formula, symmetry, theory, result
Pd9Te4, P21/c, DFT-r2SCAN, interband part of Im ε(ω) at a photon energy of 3 eV 10; interband part of Im ε(ω) at a photon energy of 5 eV 5.7
Y4LaS5, "Immm, No. 71", DFT-r2SCAN, interband part of Im ε(ω) at a photon energy of 0.5 eV 13; interband part of Im ε(ω) at a photon energy of 0.75 eV 4.3; interband part of Im ε(ω) at a photon energy of 1 eV 2.4; interband part of Im ε(ω) at a photon energy of 1.25 eV 1.9; interband part of Im ε(ω) at a photon energy of 1.5 eV 1.6; interband part of Im ε(ω) at a photon energy of 2 eV 1.6
Ba2Au4Ga3Ge, P-4m2, DFT-r2SCAN, interband part of Im ε(ω) at a photon energy of 0.5 eV 77; interband part of Im ε(ω) at a photon energy of 0.75 eV 46; interband part of Im ε(ω) at a photon energy of 1 eV 38; interband part of Im ε(ω) at a photon energy of 1.25 eV 32; interband part of Im ε(ω) at a photon energy of 1.5 eV 25; interband part of Im ε(ω) at a photon energy of 2 eV 22
NiV2B2, "P4/mbm, No. 127", DFT-r2SCAN, interband part of Im ε(ω) at a photon energy of 0.5 eV 70; interband part of Im ε(ω) at a photon energy of 0.75 eV 36; interband part of Im ε(ω) at a photon energy of 1 eV 30; interband part of Im ε(ω) at a photon energy of 1.25 eV 32; interband part of Im ε(ω) at a photon energy of 1.5 eV 28; interband part of Im ε(ω) at a photon energy of 2 eV 22
ScZrMo4, F-43m, DFT-r2SCAN, interband part of Im ε(ω) at a photon energy of 0.5 eV 84; interband part of Im ε(ω) at a photon energy of 0.75 eV 51; interband part of Im ε(ω) at a photon energy of 1 eV 47; interband part of Im ε(ω) at a photon energy of 1.25 eV 43; interband part of Im ε(ω) at a photon energy of 1.5 eV 46; interband part of Im ε(ω) at a photon energy of 2 eV 38
Ga2Pt3La2, "Cmcm, No. 63", DFT-r2SCAN, interband part of Im ε(ω) at a photon energy of 3 eV 18; interband part of Im ε(ω) at a photon energy of 5 eV 7.6
Sr2Rh3CuGa4, P-4m2, DFT-r2SCAN, interband part of Im ε(ω) at a photon energy of 0.5 eV 82; interband part of Im ε(ω) at a photon energy of 0.75 eV 60; interband part of Im ε(ω) at a photon energy of 1 eV 40; interband part of Im ε(ω) at a photon energy of 1.25 eV 27; interband part of Im ε(ω) at a photon energy of 1.5 eV 20; interband part of Im ε(ω) at a photon energy of 2 eV 13
AlMn2CrC, "P4/mmm, No. 123", DFT-r2SCAN, interband part of Im ε(ω) at a photon energy of 3 eV 13; interband part of Im ε(ω) at a photon energy of 5 eV 11